La4Al3 in P6/mmm was studied in r2SCAN, from the optical spectrum, where its plasma energy of the free electrons equals 3.20 eV. Within r2SCAN, from the optical spectrum, Cu2In6O5Br5 in Cmcm is found to have a plasma energy of the free electrons of 2.24 eV. ScTi2N3 in P-3m1 was studied in r2SCAN, from the optical spectrum, where its plasma energy of the free electrons equals 5.11 eV. Ti2N2F in I4/mmm was studied in r2SCAN, from the optical spectrum, where its plasma energy of the free electrons equals 4.36 eV. Within r2SCAN, from the optical spectrum, BaSrLa2O4 in P4/mmm is found to have a plasma energy of the free electrons of 4.88 eV. K4AuO in Cmcm was studied in r2SCAN, from the optical spectrum, where its plasma energy of the free electrons equals 1.70 eV. Within r2SCAN, from the optical spectrum, V3RhN in Pm-3m is found to have a plasma energy of the free electrons of 3.88 eV. Mg2Hf6CN7 in Fm-3m was studied in r2SCAN, from the optical spectrum, where its plasma energy of the free electrons equals 5.76 eV.